Computed values

## indium(III) sulfide (In$_2$S$_3$) (Fddd), (010) face, 8.0 Å thick
DFT-r2SCAN results
EA: 4.85 eV